At the r²SCAN+rVV10 level, Sn3Rh2S3 (R-3, #148) shows a volume of 20.6 Å³/atom.
According to hybrid DFT (HSE06), CaCu2SiTeSe3 (Cm) has a computed least direct gap of 2.33 eV.
At the strained cells' levels (r²SCAN, without spin-orbit coupling) level, Zn2Ba2Sb2O (P63/mmc, #194) shows a holes' deformation potential of 2.3 eV.
At the r²SCAN with the gap of HSE06, with independent particles level, ScCuSrS3 (Cmcm, #63) shows a highest principal refractive index at 1310 nm of 2.62.
At the AMSET without the carriers' screening of phonons (r²SCAN's bands fitted to HSE06's, with spin-orbit coupling) level, GaBiO3 (Pcca, #54) shows a share of polar phonons in the pure crystal's scattering of electrons at 900 K of 99 %, a ratio of the best axis's peak power factor with electrons at 900 K by AMSET to the worst axis's at that doping of 1.6, a peak power factor with electrons at 900 K by AMSET along the best axis of 2.4 μW/(cm K²), a conductivity with 10¹⁹ electrons per cm³ at 900 K by AMSET of 12 S/cm and a mobility with 10¹⁹ electrons per cm³ at 900 K by AMSET of 7 cm²/(V s).
According to r²SCAN with the gap of HSE06, with independent particles, GaBiTeO6 (P-31c, #163) has a film's extinction coefficient k at 633 nm of 0.00 and a film's refractive index n at 633 nm of 2.15.
According to DFT (r2SCAN), Ac3TlO6 (Cmc21, #36) has a formation energy of -2.93 eV/atom.
According to AMSET without the carriers' screening of phonons (r²SCAN's bands fitted to HSE06's, with spin-orbit coupling), chalcopyrite GaAgTe2 has a Seebeck coefficient with 10¹⁹ electrons per cm³ at 900 K by AMSET of -167 μV/K, a rate at which polar phonons scatter electrons in the pure crystal at 900 K of 42.7 per ps, a share of polar phonons in the pure crystal's scattering of electrons at 900 K of 88 % and a conductivity with 10¹⁹ electrons per cm³ at 900 K by AMSET of 260 S/cm.
At the r²SCAN+rVV10 level, CrGeSe3 (R-3, #148) shows a density of 5.32 g/cm³, an energy above competing phases of -21 meV/atom and a cohesive energy of 3.75 eV/atom.
According to G0W0 with the Wannier-Mott model (from r²SCAN), Sc2GeTe4 (C2/m) (remark: estimated for the indirect exciton, with the direct one at 1.39 eV, and with the binding by the Wannier-Mott model) has a computed optical gap by G0W0 and the Bethe-Salpeter equation of 0.98 eV.
At the strained cells' levels (r²SCAN, without spin-orbit coupling) level, Cu2O (Pn-3m) shows an electrons' deformation potential of 5.8 eV.
At the DFT (r2SCAN) level, Hf2N (Pnnm) shows a resistivity at 300 K of a square wire 8 nm wide in r2SCAN of 24.5 μΩ cm.
At the r²SCAN+rVV10 level, CdMgSeS (P3m1, #156) shows a lattice thermal conductivity along a at 300 K by the Boltzmann equation in r2SCAN of 10.08 W/(m K), a lattice thermal conductivity along b at 300 K by the Boltzmann equation in r2SCAN of 10.08 W/(m K), a lattice thermal conductivity along c at 300 K by the Boltzmann equation in r2SCAN of 6.96 W/(m K), a free path beyond which half of the heat is carried at 300 K by the Boltzmann equation in r2SCAN of 33.0 nm, a mean lattice thermal conductivity with one isotope of each element at 300 K by the Boltzmann equation in r2SCAN of 9.34 W/(m K) and a share of the heat-carrying phonons' scattering that is by four-phonon collisions at 300 K by the Boltzmann equation in r2SCAN of 20.6 %.
According to DFT (r2SCAN), a TlSb(11-20) slab (P63mc, #186) has a work function of 4.50 eV.
According to DFT (PBEsol), Y5GeS4 (I4/m, #87) has a resistivity at 300 K of a square wire 8 nm wide of 32.3 μΩ cm.
At the r²SCAN+D4 level, TiSe5 (Cmcm, #63) shows an exfoliation energy of 15.0 meV/Å².
At the r²SCAN with the coupling to phonons level, RhMg2Pr (Cmcm, #63) shows a Sommerfeld coefficient γ in r2SCAN, with any correction for spin-orbit coupling of 9.03 mJ/(mol K²).
At the the static χ⁽²⁾, static, by perturbation theory level, NdAgCs2Br6 (Fm-3m, #225) shows a largest static d for like polarisations of 0.00 pm/V and a powder-averaged static d of 0.00 pm/V.
According to r²SCAN+rVV10, an InSb(100) slab has a surface energy of 0.67 J/m2.
According to hybrid DFT (HSE06), delta-AlO2H (Pmn21, #31) has a computed band gap of 7.90 eV.
At the DD-RSH-CAM level, MgCN2 (R-3m) shows a computed band gap of 6.73 eV.
At the r²SCAN+rVV10 level, an anticotunnite Cs2Se(010) slab shows a surface energy of 0.33 J/m2.
According to DFT (r2SCAN), a B2 CoSc(221) slab has a work function of 3.48 eV.
According to Eliashberg theory (on r²SCAN's linear response, with PBEsol's spin-orbit correction), HfTi3N (Pm) (spin-orbit: if heavy) has a superconducting temperature by isotropic Eliashberg theory of 0.0 K, a superconducting temperature by anisotropic Eliashberg theory in r2SCAN, with any correction for spin-orbit coupling of 0.0 K, an electron-phonon coupling λ of 0.22, a logarithmic mean energy of the phonons that couple in r2SCAN, with any correction for spin-orbit coupling of 23.2 meV, a Sommerfeld coefficient γ in r2SCAN, with any correction for spin-orbit coupling of 6.18 mJ/(mol K²) and a product of λ and the phonons' mean square energy in r2SCAN, with any correction for spin-orbit coupling of 196 meV².
According to r²SCAN+U, V4MnCoO12 (C2, #5) has a net magnetic moment of 0.44 μB/atom.
According to DFT (r2SCAN), the (10-17) surface of ErNi3Al9 (R32) (no spin) has a surface energy of 1.83 J/m2.
At the r²SCAN+rVV10 level, La2TeBr2 (R-3m, #166) shows a volume of 34.2 Å³/atom.
According to DFT (r2SCAN), CaHf(AsO4)2 (C2/m) has an electronic permittivity by r2SCAN of 3.18.
At the perturbation theory (r²SCAN) level, InBa2O3I (P4/nmm, #129) shows an electronic permittivity, as AMSET was given it of 4.1.
According to r²SCAN with independent particles and HSE06's gap, where absorption reaches 1 per μm, PbCa3S4 (Pmmm, #47) (gap: HSE06, wavelength: 589, thickness: 500) (remark: by direct transitions alone, 0.24 eV above the indirect gap) has a photon energy at which absorption reaches 1 per μm of 2.84 eV.
According to r²SCAN+rVV10, MgHg2Te3 (Imm2) has a volume of 34.3 Å³/atom.
At the r²SCAN+rVV10 level, a TlSeS(111) slab (C2, #5) shows a surface energy of 0.31 J/m2.